DFT results

(CH<sub>3</sub>)<sub>3</sub>CNH<sub>2</sub>* dissociation to CH<sub>3</sub>C(CH<sub>2</sub>)(CH<sub>3</sub>)NH<sub>2</sub>* and H* on the Ru(0001) surface with 1.9 preadsorbed EtCp ligands per nm², 1.59 nm² cell by harmonic transition-state theory on RPBE//rev-vdW-DF2 (remark: any barrier to entering the layer is left out; may be too fast, as any rise to the separated fragments isn't counted) → log10 of the reactive sticking coefficient at 300 °C, neglecting site blocking by the layer -13.4
reaction Mo(PhEt)2* → Mo(cyclo[C(CHCH3)CHCHCHCHCH])(PhEt)* + H* on Mo(110) precovered with 4.6 H per nm², 1.75 nm² cell, PhEt: ethylbenzene by harmonic transition-state theory on rev-vdW-DF2 (remark: this method missed its lab check on clean surfaces' barriers; any barrier to entering the layer is left out; may be too fast, as any rise to the separated fragments isn't counted) → log10 of the reactive sticking coefficient at 300 °C, neglecting site blocking by the layer 0.0
reaction Cu(dmap)2* → Cu(CH3N(CH3)CH2CH(CH2)O)(dmap)* + H* on Al-terminated θ-CuAl2(001) precovered with 1.6 dmap per nm², 1.83 nm² cell, dmap: 1-dimethylamino-2-propoxide by harmonic transition-state theory on rev-vdW-DF2 (remark: this method missed its lab check on clean surfaces' barriers; the surface itself rearranges; the layer rearranges into a higher form than its reference, and a lower one may exist; a lower path, on which other bonds change too, may exist; may be too fast, as any rise to the separated fragments isn't counted) → log10 of the reactive sticking coefficient at 300 °C, neglecting site blocking by the layer 0.0
the reaction Rh(acac)3* → Rh(CH3C(O)CHC(CH2)O)(acac)2* + H* on Rh(111) precovered with 5.7 CO per nm², 1.57 nm² cell, acac: acetylacetonate by harmonic transition-state theory on RPBE//rev-vdW-DF2 (remark: any barrier to entering the layer is left out; may be too fast, as any rise to the separated fragments isn't counted) → log10 of the reactive sticking coefficient at 300 °C, neglecting site blocking by the layer -37.9
O<sub>2</sub>* dissociation to 2 O* on the Ir(111) surface covered with 1.9 EtCp per nm², 1.61 nm² cell by harmonic transition-state theory on optB88-vdW//rev-vdW-DF2 (remark: the same calculation in rev-vdW-DF2 missed its lab check on clean surfaces' barriers; any barrier to entering the layer is left out) → log10 of the reactive sticking coefficient at 300 °C, neglecting site blocking by the layer 0.0
the reaction Ni(iPr-amd)2* → Ni(iPr-amd)* + iPr-amd* on Al/Ni-terminated NiAl(110) precovered with 0.6 iPr-amd per nm², 1.64 nm² cell, iPr-amd: N,N'-diisopropylacetamidinate by harmonic transition-state theory on optB88-vdW//rev-vdW-DF2 (remark: the same calculation in rev-vdW-DF2 missed its lab check on clean surfaces' barriers; the barrier may be far too high, as the top wasn't joined to the reactant; any barrier to entering the layer is left out; no saddle, as the path falls straight to the products; may be too fast, as any rise to the separated fragments isn't counted) → log10 of the reactive sticking coefficient at 300 °C, neglecting site blocking by the layer -0.4